DFT results

compound & system & functional & remark & result \\
\hline
a-SiO$_{2}$ with a surface OH coverage of 4.1 per nm² & reaction O-H* + Hf(MeCp)2Me(OMe) → O-Hf(MeCp)2(OMe)* + CH4 (Hf(MeCp)2Me(OMe) = methoxo(methyl)bis(methylcyclopentadienyl)hafnium), 1.45 nm² periodic slab model & HSE06-D3(BJ)//r2SCAN+rVV10 & r2SCAN+rVV10 missed its lab check on barriers; a lower path may exist; one patch of a glass that a learned potential made; the reference surface relaxed to a lower form; the slab has a lower form & E$_{a}$ from the adsorbed state 0.91 eV; transition-state level, with the zero of energy at the separated reactants -0.80 eV \\
otherwise Br-covered Si(001)-2×1 & reaction BH3(g) → BH2* + H* (dissociative adsorption) at the two atoms of one dimer (bare Si and bare Si), 2.36 nm² cell & rev-vdW-DF2//r2SCAN+rVV10 & r2SCAN+rVV10 missed its lab check on barriers; a higher saddle may lie on the way; the saddle covers only a later part of the step & barrier height with respect to the start of the path 0.03 eV; ΔE‡ measured from the infinitely separated reactants -2.02 eV; reverse barrier 0.07 eV \\